Calculated properties

Compound  Space group  Case  Method  Remark  Substitutional energy [eV]
Al5W  P6_322, #182  antimony-on-aluminum substitution (site 1 of 3), on 1 of 30 sublattice sites  r²SCAN  -  2.14
Al3Ni2Ru2Ti  Cm, #8  scandium-on-titanium substitution, on 1 of 4 sublattice sites  r²SCAN+rVV10+SOC  -  0.22
Zn2AgY5  Fmmm, #69  cadmium-on-zinc substitution, on 1 of 8 sublattice sites  r²SCAN+SOC  -  0.22
Ge3SiC  C2/m  P substituting for C, 1 in 6  PET-OMAD-S (machine-learned potential)  -  -1.62
TaSi3C4  P3m1, #156  nitrogen-on-carbon substitution (site 3 of 4), on 1 of 16 sublattice sites  PET-OMAD-S (machine-learned potential)  -  -1.17
ScLiNa2Cl6  R3, #146  strontium-on-sodium substitution (site 2 of 2), on 1 of 6 sublattice sites  r²SCAN+rVV10  -  -0.59
VNbS5  P2_1/m, #11  tungsten-on-vanadium substitution, on 1 of 4 sublattice sites  r²SCAN  doubtful: it includes the strain energy of another functional's geometry  0.41
NpAl2  Fd-3m  Zr substituting for Np, 1 in 8  SOGGA  doubtful: it includes the strain energy of another functional's geometry  -1.34